Computed values

Q: What does GFN1-xTB (tight binding) give for Nb9 S8 Se1 in R3m (dopants close together) (remark: doubtful: it relaxed to a cell whose proportions differ from the given one's by over 8%)?
A: The density of states within about 0.4 eV of the Fermi level is 1.509 states/eV per atom.

Task: estimate the LDA result for substitutional Pb on the vanadium site in tetragonal rutile vanadium(IV) oxide (1-in-8 replacement).
Answer: density of states within about 0.4 eV of the Fermi level 0.584 states/eV per atom, spin polarisation near the Fermi level 42.28 %, net spin moment of the cell 6.523 μB and largest spin moment on one atom 1.047 μB